Computed values

* wurtzite gallium nitride (P63mc), Ti_Ga defect, defect charge of +1: r²SCAN d_Ti–N (4 nearest N) 1.93 Å, radial force constant kr between Ti and each of its 4 nearest N neighbours 12.3 eV/Å²
* wurtzite aluminum nitride, Ti_Al defect, neutral charge state with 1 unpaired electron: r²SCAN nearest-neighbor Ti–N distance 1.96 Å, Ti–N stretching force constant for the nearest N atom 11.0 eV/Å², interatomic distance r(Ti–N) to the 2nd through 3rd closest N atoms 2.00 Å, bond-stretching force constant between titanium and each of its 2nd to 3rd closest nitrogen atoms 7.7 eV/Å², separation between titanium and its 4th closest neighboring nitrogen atom 2.07 Å, Ti–N stretching force constant for the 4th nearest N atom 7.0 eV/Å²
* c-boron nitride, Ti_B defect, defect charge of +1: r²SCAN d_Ti–N (4 nearest N) 1.81 Å, radial force constant kr between Ti and each of its 4 nearest N neighbours 26.7 eV/Å²